strained cells' stresses (r²SCAN) predicts that Mg$_2$GeTe$_4$ (Pnma) (temperature: 900, bands: hse06, carriers: holes, doping: 19) has a longitudinal modulus, as AMSET was given it of 61 GPa. strained cells' stresses (r²SCAN+rVV10) predicts that Li2HgSnTe4 (I-42m) (temperature: 600, bands: hse06, carriers: electrons, doping: 19) has a longitudinal modulus, as AMSET was given it of 43 GPa. strained cells' stresses (r²SCAN+rVV10) predicts that Hg$_4$As$_3$P$_5$ (P1) has a longitudinal modulus, as AMSET was given it of 56 GPa. strained cells' stresses (r²SCAN) predicts that Al$_5$C$_3$N (P6$_3$/mmc) has a longitudinal modulus, as AMSET was given it of 346 GPa. strained cells' stresses (r²SCAN) predicts that Cu$_4$MgNb$_2$Te$_8$ (I-4m2) (temperature: 600, bands: hse06, carriers: holes, doping: 19) has a longitudinal modulus, as AMSET was given it of 38 GPa. strained cells' stresses (r²SCAN) predicts that Be2Sn2As3P (C2) has a longitudinal modulus, as AMSET was given it of 135 GPa. strained cells' stresses (r²SCAN+rVV10) predicts that sulvanite-type Cu$_3$VTe$_4$ (temperature: 600, bands: hse06, carriers: electrons, doping: 19) has a longitudinal modulus, as AMSET was given it of 67 GPa. strained cells' stresses (r²SCAN) gives Ga2GeS (I-42d) (temperature: 900, bands: hse06, carriers: holes, doping: 19) a longitudinal modulus, as AMSET was given it of 116 GPa. strained cells' stresses (r²SCAN+rVV10) predicts that CsPbAs (P63mc) has a longitudinal modulus, as AMSET was given it of 43 GPa. strained cells' stresses (r²SCAN) predicts that Cu2ZnSiSe2S2 (C2) has a longitudinal modulus, as AMSET was given it of 126 GPa. strained cells' stresses (r²SCAN+rVV10) predicts that Cs2NiTe2 (Pbam) (temperature: 600, bands: hse06, carriers: electrons, doping: 21) has a longitudinal modulus, as AMSET was given it of 43 GPa. strained cells' stresses (r²SCAN+U) predicts that Zn$_2$Mo$_3$O$_8$ (P6$_3$mc) has a longitudinal modulus, as AMSET was given it of 291 GPa. strained cells' stresses (r²SCAN) gives Cu$_2$SiTe$_3$ (Cmc2$_1$) (temperature: 900, bands: hse06, carriers: holes, doping: 19) a longitudinal modulus, as AMSET was given it of 96 GPa. strained cells' stresses (r²SCAN) gives TlCuHfS$_3$ (Cmcm) (temperature: 900, bands: hse06, carriers: electrons, doping: 19) a longitudinal modulus, as AMSET was given it of 87 GPa. strained cells' stresses (r²SCAN+D4) predicts that Y$_2$GeI$_2$ (R-3m) (temperature: 900, carriers: electrons, doping: 19) has a longitudinal modulus, as AMSET was given it of 45 GPa. strained cells' stresses (r²SCAN) gives HgZn2Sb3 (P21/c) a longitudinal modulus, as AMSET was given it of 77 GPa. strained cells' stresses (r²SCAN+rVV10) predicts that Mg3CdSb4 (P21) (temperature: 300, bands: hse06, carriers: electrons, doping: 19) has a longitudinal modulus, as AMSET was given it of 71 GPa. strained cells' stresses (r²SCAN) gives HgZnGa$_4$O$_8$ (F-43m) (temperature: 300, bands: hse06, carriers: electrons, doping: 19) a longitudinal modulus, as AMSET was given it of 266 GPa. strained cells' stresses (r²SCAN) gives AgCu$_2$Sc$_3$Se$_6$ (C2/m) a longitudinal modulus, as AMSET was given it of 100 GPa. strained cells' stresses (r²SCAN) predicts that orthorhombic RuTe$_2$ (temperature: 900, bands: hse06, carriers: electrons, doping: 19) has a longitudinal modulus, as AMSET was given it of 216 GPa. strained cells' stresses (r²SCAN) predicts that CuScTe$_2$ (P3m1) (temperature: 900, bands: hse06, carriers: electrons, doping: 19) has a longitudinal modulus, as AMSET was given it of 94 GPa. strained cells' stresses (r²SCAN) predicts that Rb$_2$GaAlSn$_4$ (Cc) (temperature: 600, bands: hse06, carriers: holes, doping: 19) has a longitudinal modulus, as AMSET was given it of 73 GPa. strained cells' stresses (r²SCAN) gives BeGeN$_2$ (I-42d) (temperature: 300, bands: hse06, carriers: holes, doping: 19) a longitudinal modulus, as AMSET was given it of 416 GPa. strained cells' stresses (r²SCAN) gives CdSb$_2$O$_4$ (P4$_2$/mbc) (temperature: 900, bands: hse06, carriers: holes, doping: 19) a longitudinal modulus, as AMSET was given it of 59 GPa. strained cells' stresses (r²SCAN+rVV10) predicts that PtGeTe (Pca21) (temperature: 600, bands: hse06, carriers: holes, doping: 19) has a longitudinal modulus, as AMSET was given it of 223 GPa. strained cells' stresses (r²SCAN+rVV10) gives KSnSb (R-3m) (temperature: 300, bands: hse06, carriers: electrons, doping: 19) a longitudinal modulus, as AMSET was given it of 48 GPa. strained cells' stresses (r²SCAN) predicts that MgTe (R-3m) (temperature: 900, bands: hse06, carriers: electrons, doping: 19) has a longitudinal modulus, as AMSET was given it of 86 GPa. strained cells' stresses (r²SCAN) gives alpha-PbO2-type GeO2 (Pbcn) (temperature: 300, bands: hse06, carriers: electrons, doping: 19) a longitudinal modulus, as AMSET was given it of 461 GPa. strained cells' stresses (r²SCAN+rVV10) gives KAg3Sn4Ge3Si3As12 (P1) a longitudinal modulus, as AMSET was given it of 76 GPa. strained cells' stresses (r²SCAN+rVV10) predicts that SrZn$_2$Sb$_2$ (Pnma) (temperature: 300, bands: hse06, carriers: electrons, doping: 19) has a longitudinal modulus, as AMSET was given it of 76 GPa. strained cells' stresses (r²SCAN+U) predicts that AgCu$_3$O$_2$ (I4$_1$32) (temperature: 600, bands: hse06, carriers: electrons, doping: 19) has a longitudinal modulus, as AMSET was given it of 111 GPa. strained cells' stresses (r²SCAN+rVV10) predicts that monoclinic As$_2$Te$_3$ (temperature: 300, bands: hse06, carriers: holes, doping: 19) has a longitudinal modulus, as AMSET was given it of 51 GPa.